Simulation summary

r2SCAN+rVV10 run on Cl-covered Si(001)-2×1, reaction SiH3(g) + Cl* → SiH3Cl(g) (abstraction by a radical) at a surface Ge atom next to Ge, 2.36 nm² cell finished: d(Si–Cl) at the TS (bond formed) = 3.04 Å, transition-state interatomic distance of the Ge–Cl bond broken in the reaction = 2.20 Å, lower bound on the imaginary vibrational wavenumber of the transition state = 62 1/cm
HSE06 on r2SCAN geometries run on Cl-doped SnO2 (P42/mnm, 2.08% of O sites substituted, 1.1×10²¹ cm⁻³), periodic array of neutral dopants, at the undoped r2SCAN lattice, site symmetry mm2, no spin-orbit coupling (remark: this method missed its lab check; another form is close in energy, and other methods may prefer it) finished: theoretical doping-induced band gap change between the host-like band edges = -0.106 eV
DLPNO-CCSD(T)/CBS//B3LYP-D4 plus ωB97M-V/SMD solvation run on aqueous reaction of [B(OH)3-F]⁻ with H3O⁺ that splits the B-F bond by acid hydrolysis, 3 further explicit waters, etchant at 1 mol/L, dissociative path (remark: this method missed its lab check) finished: Gibbs energy of activation at 25 °C taken as the largest increase from the reactants or any preceding minimum = 47.0 kJ/mol, base-10 logarithm of the per-bond Eyring rate in s⁻¹ at 25 °C and an etchant concentration of 1 mol L⁻¹ = 4.6
rev-vdW-DF2//r2SCAN+rVV10 run on OH-terminated amorphous Ta2O5 (4.7 OH nm⁻²), reaction Hf(NEtMe)4 → Hf(NEtMe)3* + NEtMe* (Hf(NEtMe)4 = tetrakis(ethylmethylamido)hafnium), 1.27 nm² cell (remark: not checked against measurements; one patch of a glass that a learned potential made; other bonds change too; the slab has a lower form) finished: annealed-surface reaction energy, separated reactants to adsorbed products = -1.58 eV